{"compound": "YFe4Co", "space_group": "P-6m2", "method": "r2SCAN", "total magnetic moment per atom [μB per atom]": 1.90}
{"compound": "cubic TiFeCoAl", "space_group": "F4̄3m, cubic", "method": "r2SCAN", "total magnetic moment per atom [μB per atom]": 0.00}
{"compound": "monoclinic LiAuF₄", "space_group": "C2/c, monoclinic", "method": "r2SCAN", "total magnetic moment per atom [μB per atom]": 0.00}
{"compound": "Pt8Cu5Al2", "space_group": "I-4", "method": "r2SCAN", "total magnetic moment per atom [μB per atom]": 0.00}
{"compound": "trigonal Hg₃Ni₂Se₂F₆", "space_group": "P3̄m1, trigonal", "method": "r2SCAN", "total magnetic moment per atom [μB per atom]": 0.31}
{"compound": "VTcF7", "space_group": "Cmmm", "method": "r2SCAN+U", "total magnetic moment per atom [μB per atom]": 0.00}
{"compound": "tetragonal LiZnPS₄", "space_group": "P4̄2₁m, tetragonal", "method": "r2SCAN+rVV10", "total magnetic moment per atom [μB per atom]": 0.00}
{"compound": "orthorhombic K₂Hg₃Te₄", "space_group": "Ibam, orthorhombic", "method": "r2SCAN+rVV10", "total magnetic moment per atom [μB per atom]": 0.00}
{"compound": "TlCrHfSe4", "space_group": "P2/m", "method": "r2SCAN", "total magnetic moment per atom [μB per atom]": 0.00}
{"compound": "orthorhombic LaCdAl₂", "space_group": "Cmcm, orthorhombic", "method": "r2SCAN", "total magnetic moment per atom [μB per atom]": 0.00}
{"compound": "tetragonal MnCoSb", "space_group": "P4₂/mmc, tetragonal", "method": "r2SCAN", "total magnetic moment per atom [μB per atom]": 1.57, "experimental value": "MnCoSb (Fm-3m superstructure of C1b): saturation moment per atom = 1.27 μB (stoichiometric bulk sample)"}
{"compound": "tetragonal CoNi₄Ga₆", "space_group": "P4/mmm, tetragonal", "method": "r2SCAN", "total magnetic moment per atom [μB per atom]": 0.00}